Calculated properties

Compound	Space group	System	Theory	Calculated minimum direct energy gap [eV]
ScInN2	I41/amd	at 10 GPa	HSE	3.186